DFT results

At the r²SCAN level, an interstitial chlorine atom (Cl_i) in diamond cubic silicon (Fd-3m) (total magnetic moment 0 μB for q = +1 and 1 μB for q = 0) (remark: depends on the cell's size; this method missed its lab check) shows a trap level Et − Ev (0/1+) of 0.73 eV and a trap depth Ec − Et (0/1+) of 0.05 eV.

According to DD-RSH-CAM, a tin atom occupying a zirconium lattice site (SnZr) in ferroelectric orthorhombic zirconia has a trap level Et − Ev (2-/0) of 4.99 eV and a trap depth Ec − Et (2-/0) of 1.48 eV.

According to rev-vdW-DF2, Ru on Pt's site in free-standing monolayer 1T-PtSe2 (remark: such values missed their lab check) has a trap level Et − Ev (2-/1-) of 1.77 eV, a trap depth Ec − Et (2-/1-) of -0.46 eV and a (-1/-2) charge transition level relative to the vacuum level of -4.10 eV.

According to HSE06, a 2% biaxially stretched free-standing 2H-WSe2 monolayer containing one selenium monovacancy (remark: such values missed their lab check) has a trap level Et − Ev (1-/0) of 1.62 eV, a trap depth Ec − Et (1-/0) of 0.17 eV and a (0/-1) charge transition level relative to the vacuum level of -3.94 eV.

According to G0W0@r2SCAN + r2SCAN+rVV10 relaxation energies, interstitial Al in In4AsP3 (P-43m) (an ordered alloy) (remark: a lower state may be missing; not converged with the cell's size; not checked against measurements) has a trap level Et − Ev (1+/2+) of 1.07 eV.

According to r2SCAN+rVV10, N on S's site beside N on S's site in the same plane in free-standing monolayer 2H-MoS2 (remark: such values missed their lab check) has a trap level Et − Ev (0/1+) of -0.21 eV, a trap depth Ec − Et (0/1+) of 1.98 eV, a (+1/0) charge transition level relative to the vacuum level of -6.37 eV, a trap level Et − Ev (1-/0) of 1.02 eV, a trap depth Ec − Et (1-/0) of 0.74 eV and a (0/-1) charge transition level relative to the vacuum level of -5.14 eV.

According to DD-r2SCAN, a magnesium atom occupying an aluminum lattice site (MgAl) in alpha-alumina (R-3c) (energetically preferred configuration in each charge state) (remark: not checked against measurements) has a trap level Et − Ev (0/1+) of 1.23 eV, a rate of change with pressure of ET − EV for the (+1/0) level of -12 meV/GPa and a pressure dependence of the (+1/0) level depth below EC, d(EC − ET)/dP of 62 meV/GPa.

According to r2SCAN with HSE06 band edges, a hafnium atom occupying a carbon lattice site (HfC) in 3C-silicon carbide (remark: spin-orbit coupling matters here, and is left out; less sure for a partly filled d or f shell; an unsure finite-size correction) has a trap level Et − Ev (2+/3+) of 0.37 eV and a trap depth Ec − Et (2+/3+) of 1.86 eV.